With LAK on r²SCAN geometries, we obtain for an In atom (bonded to 5 O; 2.95 Å from the defect) at an O vacancy holding two H (charge +2; as one H on metal and a hydroxyl; the missing O was bonded to 2 In and 2 Zn; nearest metals Zn at 1.9 Å, In at 2.1 Å, Zn at 2.6 Å, In at 3.0 Å and In at 3.6 Å) in amorphous oxide of In and Zn in the atomic ratio 1:1 (remark: such values missed their lab check, which had only other elements; a learned potential made the glass) a quadrupole coupling C_Q of ¹¹⁵In of -104 MHz.